Simulation summary

Task: estimate the optB88-vdW//r2SCAN+rVV10 result for the reaction Si(nBu)(OH)3 → Si(nBu)(OH)2* + OH* (Si(nBu)(OH)3 = butyltrihydroxysilane) on clean (110) facet of W (1.13 nm² cell) (remark: r2SCAN+rVV10 missed its lab check on barriers; the adsorbed molecule has a nearly broken bond).
Answer: activation barrier (from the adsorbed state) 0.17 eV

Q: What does DFT-LDA give for monolayer GeS in the SnS structure (at -4% biaxial strain, in a form with no polar shift, on the polar form's lattice) (remark: not checked against measurements)?
A: The energy relative to the polar form is 24.25 meV per 4-atom cell.

Task: estimate the PBEsol on HSE06 geometries result for fluorine incorporated on the oxygen sublattice (F(O)) in baddeleyite (ZrO2) (charge 0, spin 1/2, on the O site with 3 Zr at a mean 2.09 Å, about C1 symmetry, nucleus: Zr with 7 O at 2.03 to 2.29 Å, 3.95 Å from the atom with the most spin) (remark: not checked against measurements).
Answer: quadrupole coupling eQVzz/h of ⁹¹Zr -27.7 MHz

Q: What does rev-vdW-DF2 give for the reaction AlH(N(CH3)2)* → Al(N(CH3)2)* + H* on Al-terminated γ-TiAl(110) (remark: this method puts whole depositions too far uphill)?
A: The reaction energy (each species adsorbed separately) is -0.07 eV.

Q: What does rev-vdW-DF2 give for the reaction RuOF4* + SiH3* → RuOF3* + SiH3F* on Ru(0001) (remark: this method missed its lab check; only an estimate, as no saddle converged; a reactant or product has no intact minimum)?
A: The activation barrier from the separately adsorbed reactants is 0.54 eV.

Task: estimate the optB88-vdW//r2SCAN+rVV10 result for the reaction PCl3 → PCl2* + Cl* on clean Ge(100)-p(2×2) with buckled dimers (1.28 nm² cell) (remark: r2SCAN+rVV10 missed its lab check on barriers; a lower path may exist).
Answer: activation barrier (from the adsorbed state) 0.16 eV and transition-state energy (relative to the separated reactants) -0.63 eV

Task: estimate the r2SCAN with HSE06 band edges result for molybdenum incorporated on the boron sublattice (Mo(B)) in monoclinic Al7BN8 (Cm, no. 8) (an ordered alloy, in the growth that favours it most, with chemical potentials relative to the elements of 0 eV for Mo and -1.66 eV for B) (remark: the host itself is unstable; the chemical potentials are unsure; an unsure finite-size correction; not checked against measurements).
Answer: formation energy with Fermi level at valence band top (charge +3) -5.33 eV and formation energy with Fermi level at valence band top (charge -4) 20.41 eV

Task: estimate the r2SCAN ΔSCF on r2SCAN+rVV10 geometries result for a C atom (in C2H6N; bonded to 3 H and N; C-N 1.42 Å) of the adsorbed product of the step Hf(NMe2)4 → Hf(NMe2)3* + NMe2* on ZnO(10-10) (wurtzite, clean surface) (coverage 0.75 per nm²) (remark: not checked against measurements; the product may have lower forms).
Answer: core-level C 1s binding-energy shift (relative to C bonded to 3 H and N in gaseous Hf(NMe2)4) -0.65 eV, initial-state part of the C 1s shift (relative to C bonded to 3 H and N in gaseous Hf(NMe2)4) 0.75 eV and final-state (screening) part of the C 1s shift (relative to C bonded to 3 H and N in gaseous Hf(NMe2)4) -1.40 eV